Calculated properties

At the CCSD(T)//PBE0-D3(BJ) level, the gas-phase reaction ZnMe(NHiPr) → ZnMe(NH2) + propene (remark: not checked against measurements) shows a ΔH‡ (298 K), one step of 264.8 kJ mol⁻¹.
At the rev-vdW-DF2 on r2SCAN+rVV10 geometries level, the reaction Si-O + HBr → Si-Br + H-O of one molecule with one Si-O bond in porous organosilicate glass (SiCOH) with two methyl groups to three Si (modelled as Si27C18O45H54) (at one 1.61 Å bond picked as typical, with the attacked Si bonded to 4 O, and the leaving O to 2 Si at an angle of 143° to the bond) (remark: the same calculation in r2SCAN+rVV10 missed its lab check on reaction energies; the glass is a bond-switching model) shows a reaction energy relative to the gas-phase molecule and the pristine glass (negative = exothermic) of 0.41 eV.
At the transition-state theory on rev-vdW-DF2//r2SCAN+rVV10 (no better than guessing on published processes) level, the initial uptake of bis(tert-butylimido)bis(dimethylamido)molybdenum with no inhibitor on clean Mo(110) versus β-Si3N4(0001) with surface densities of 6.0 nm⁻² OH and 6.0 nm⁻² NH (precursor pressure at the surface 10 Pa) (remark: this method missed its lab check on sticking probabilities; first steps on ideal surfaces, not a film's selectivity; the slab has a lower form; this approach missed its lab check on selectivity; uptake on Mo(110) may be too high) shows an orders of magnitude in uptake-rate ratio, Mo(110) over hydroxylated Si3N4, at 150 °C of 0.0, an orders of magnitude in uptake-rate ratio, Mo(110) over hydroxylated Si3N4, at 250 °C of 0.9 and an orders of magnitude in uptake-rate ratio, Mo(110) over hydroxylated Si3N4, at 350 °C of 2.1.
According to PBEsol + dilute-defect thermodynamics, CaSi (Cmcm) (0.2 at.% excess Ca) (remark: the same calculation in r2SCAN missed its lab check on diffusion in compounds; a lower path may exist) has a Q_eff ∥ c (300 °C, Si antisite-vacancy pair, formation + migration) of 7.97 eV and an apparent activation energy for diffusion parallel to c by the Si interstitial mechanism at 300 °C, formation and migration energies combined of 3.85 eV.
At the r2SCAN+rVV10 level, antipolar Pbca HfO2 co-doped with 12.5% Y and 6.25% Ce on the cation sublattice and charge-compensated by 3.12% vacancies on the O sublattice (fully relaxed, single Hf26Y4Ce2O62 SQS) shows an effective coordination of O atoms of 3.4 and an average bond length l_av of O of 2.153 Å.
At the r2SCAN ΔSCF on r2SCAN+rVV10 geometries level, an O atom (in C5H10O2; bonded to C, and to Si of the surface) of reacted tBuCOOH (turned into C6H13O2 (with CH3 from the slab, on Si)) on amorphous SiO2 with 4.1 Si-CH3 groups/nm² (at a coverage of 0.69/nm²) (remark: its lab check passed, but had no case like this; one small patch, and a learned potential made the glass; other products may be lower) shows a BE(O 1s) relative to E_vac of the surface prior to adsorption (single-line experimental calibration) of 536.79 eV, an E_B(O 1s) − E_B(substrate O 1s) of -0.55 eV, an initial-state O 1s chemical shift referenced to the substrate signal of -0.37 eV and an O 1s core-level shift from the substrate line (final-state part only) of -0.18 eV.
At the CCSD(T)//ωB97X-D3(BJ) level, MoCl4⁺ formation from gas-phase MoHCl4 (e⁻ + MoHCl4 → MoCl4⁺ + H + 2e⁻) (remark: not checked against measurements) shows a thermochemical threshold E_th(0 K) of 10.14 eV.
According to optB88-vdW//rev-vdW-DF2, the reaction Al(CH3)Cl* → Al(CH3)* + Cl* on Al/Rh-terminated RhAl(110) (remark: this method puts whole depositions too far uphill) has a surface reaction energy ΔE, each adsorbate in its own cell of 0.01 eV.
According to ωB97M-V//ωB97X-D3(BJ), the gas-phase ion-pair formation e⁻ + Ir(MeCp)(cod) → Ir(MeCp)⁻ + cod⁺ + e⁻ (cod: 1,5-cyclooctadiene) (remark: not checked against measurements) has a thermochemical threshold E_th(0 K) of 12.68 eV.
According to r²SCAN, the F dopant at the O site of amorphous In-Zn-O with cation ratio In:Zn = 1:3 (net charge +1, twofold-coordinated fluoride, F–In distances 2.08 and 2.18 Å) (remark: a learned potential made the glass) has a wavenumber of the highest harmonic normal mode of the defect in a frozen host of 434 cm-1 and a Bader charge on that F atom of -0.78 e.
According to r²SCAN, an O atom (bonded to 2 In and 1 Ga; 3.17 Å from the defect) at an O vacancy holding one H (charge +1; as H on metal; the missing O was bonded to 2 In and 1 Ga; nearest metals Ga at 1.9 Å, In at 2.3 Å, In at 2.6 Å, Zn at 2.8 Å and In at 3.1 Å) in amorphous InGaZnO4 (cooled at 270 K/ps) (remark: such values missed their lab check; a learned potential made the glass) has a ¹⁷O QCC (C_Q) of 4.40 MHz and an electric field gradient asymmetry parameter of 0.60.
According to LC-ωPBE-D3(BJ)/SMD//B3LYP-D4, the aqueous oxidation of the Si-Ge bond of SiH-Ge at a corner of a ten-atom cage cut from silicon and capped with H, as on a (111) face, with Si elsewhere (a cluster model of SiGe) by HO2⁻ (3 extra explicit H2O, [etchant] = 1 M, multistep oxidation pathway) (remark: this method missed its lab check; ωB97M-V's barriers for Ge and SiGe are far above those from measured etch rates) has a free energy of activation ΔG_act (25 °C, max. rise from reactants or any prior minimum) of 97.9 kJ mol⁻¹ and a log10 of the Eyring rate constant per bond (s⁻¹) at 25 °C and 1 M etchant of -4.4.
At the r2SCAN+rVV10 level, the perovskite polymorph of CaTiO3 (coherent (001) film in the Pm phase at -2% in-plane strain) (remark: not checked against measurements) shows a strain energy relative to the unstrained cell of 49.8 meV per formula unit and an avg. in-plane stress (tensile +, compressive −) of -7.3 GPa.
According to ωB97M-V//ωB97X-D3(BJ), CrOF2⁺ formation from gaseous CrO2F2⁺ by neutral loss of O (remark: not checked against measurements; unsure, as CCSD(T) disagrees; the double hybrid and the other functionals disagree; spin-contaminated) has an energy of dissociation at 0 K of 2.34 eV.
According to r2SCAN with HSE06 band edges, the B_O defect in hafnon (HfSiO4) (chemical potentials referenced to the elemental phases) (remark: not checked against measurements) has a formation energy for E_F in the middle of the band gap of 8.75 eV and a thermodynamically stable charge state at E_F = E_VBM + E_g/2 of 2 e.
At the LAK on r2SCAN geometries level, an O atom (bonded to 4 In; 2.77 Å from the defect) at an O vacancy holding one H (charge +1; as H on metal; the missing O was bonded to 2 In and 2 Zn; nearest metals Zn at 1.8 Å, In at 2.1 Å, In at 2.3 Å, Zn at 2.5 Å and In at 3.1 Å) in amorphous phase of In-Ga-Zn-O with 1:1:2 cation stoichiometry (remark: such values missed their lab check; a learned potential made the glass) shows a ¹⁷O QCC (C_Q) of 4.32 MHz.